First-principles data

crystal  system  method  remark  thermochemical onset at 0 K [eV]
gas-phase dissociative ionization e⁻ + Sn(tBu)(NMe2)3 → Sn(NMe2)3⁺ + tBu + 2 e⁻  -  r2SCAN-D4//ωB97X-D3(BJ)  not checked against measurements  8.19
NH₃⁺ + SbCl₃ + 2e⁻ fragmentation channel of gas-phase SbCl₃(NH₃) under electron impact  -  r2SCAN-D4//ωB97X-D3(BJ)  not checked against measurements  10.36
electron-induced dipolar dissociation (DD) of an isolated Si(SiCl₃) molecule into Si⁺ and [SiCl₃]⁻  -  r2SCAN-D4//ωB97X-D3(BJ)  not checked against measurements  8.31
the gas-phase dissociative ionization e⁻ + InMe3(NH3) → InMe2(NH3) + CH3⁺ + 2 e⁻  -  r2SCAN-D4//ωB97X-D3(BJ)  not checked against measurements  12.69
dissociative ionization of gaseous BFI₂ into BI₂ + F⁺ + 2 e⁻ by electron impact  -  PBE0-D3(BJ)//ωB97X-D3(BJ)  not checked against measurements  24.15
reaction SiCl₂(NH₂)(g) + e⁻ → SiCl₂(g) + NH₂⁻(g)  -  B2GP-PLYP-D3(BJ)//ωB97X-D3(BJ)  not checked against measurements  2.13
the gas-phase dissociative ionization e⁻ + Zn(SiH3)2 → Zn(SiH3) + SiH3⁺ + 2 e⁻  -  PBE0-D3(BJ)//ωB97X-D3(BJ)  not checked against measurements  10.97
reaction GeH(OH)₂(g) + e⁻ → GeH(OH)⁻(g) + OH(g)  -  PBE0-D3(BJ)//ωB97X-D3(BJ)  not checked against measurements  2.12
the gas-phase dissociative ionization e⁻ + PCl2(OEt) → PCl(OEt)⁺ + Cl + 2 e⁻  -  r2SCAN-D4//ωB97X-D3(BJ)  not checked against measurements  10.96
gas-phase DEA channel La(SiH₃)₃ + e⁻ → La(SiH₃)₂⁻ (rearranged) + SiH₃  -  CCSD(T)//ωB97X-D3(BJ)  not checked against measurements  0.53
SOCl⁻ formation by electron attachment to gas-phase SOCl₂ with loss of a neutral chlorine atom  -  ωB97M-V//ωB97X-D3(BJ)  not checked against measurements; a ground state's spin is unsure  0.36
gas-phase ion-pair formation e⁻ + c-C3F6O → C2F3O⁺ (SMILES F[C]1OC1(F)F) (rearranged) + CF3⁻ + e⁻  parent molecule: hexafluoropropylene oxide  ωB97M-V//ωB97X-D3(BJ)  not checked against measurements  10.24
gas-phase dissociative ionization e⁻ + Ga(NEt2) → Ga + NEt2⁺ (rearranged) + 2 e⁻  -  PBE0-D3(BJ)//ωB97X-D3(BJ)  not checked against measurements  8.15
reaction CHF₂CF₂CH₂F(g) + e⁻ → CHF₂CF₂CHF⁻(g, weakly bound fragment complex) + H(g)  parent molecule: 1,1,2,2,3-pentafluoropropane  ωB97M-V//ωB97X-D3(BJ)  not checked against measurements  1.74
dipolar dissociation (DD) channel e⁻ + CHF₂OCH₃ → F⁻ + [CH₃OCHF]⁺ + e⁻ (gas phase)  parent molecule: difluoromethyl methyl ether  r2SCAN-D4//ωB97X-D3(BJ)  not checked against measurements  8.84
gas-phase EI fragmentation MoH₃ + e⁻ → [MoH₂]⁺ (rearrangement ion) + H + 2e⁻  -  B2GP-PLYP-D3(BJ)//ωB97X-D3(BJ)  not checked against measurements  9.33
PF₃⁺ + RuH₂(PF₃) + 2e⁻ fragmentation channel of gas-phase RuH₂(PF₃)₂ under electron impact  -  B2GP-PLYP-D3(BJ)//ωB97X-D3(BJ)  not checked against measurements  13.02
the gas-phase ion-pair formation e⁻ + Si(NHtBu)2 → Si(NHtBu)⁻ + NHtBu⁺ (rearranged) + e⁻  -  r2SCAN-D4//ωB97X-D3(BJ)  not checked against measurements; a ground state's spin is unsure  8.52
gas-phase dissociative electron attachment e⁻ + Se(SiMe3)F → Se(SiMe3) + F⁻  -  ωB97M-V//ωB97X-D3(BJ)  not checked against measurements  -0.01
MoO₂(OH)⁻ formation by electron attachment to gas-phase MoO₂Cl(OH) with loss of a neutral chlorine atom  -  B2GP-PLYP-D3(BJ)//ωB97X-D3(BJ)  not checked against measurements  2.60
gas-phase dissociative ionization e⁻ + HMe-amd → Me-amd + H⁺ + 2 e⁻  parent molecule: N,N'-dimethylacetamidine  PBE0-D3(BJ)//ωB97X-D3(BJ)  -  17.52
the gas-phase dissociative ionization e⁻ + SnF(NH2)2 → Sn(NH2)2⁺ + F + 2 e⁻  -  ωB97M-V//ωB97X-D3(BJ)  not checked against measurements  11.62
gas-phase dissociative ionization e⁻ + LaCl3(OMe2) → LaCl2(OMe2) + Cl⁺ + 2 e⁻  -  ωB97M-V//ωB97X-D3(BJ)  not checked against measurements  18.63
the gas-phase dissociative electron attachment e⁻ + AsHBr2 → AsHBr + Br⁻  -  r2SCAN-D4//ωB97X-D3(BJ)  not checked against measurements  -0.70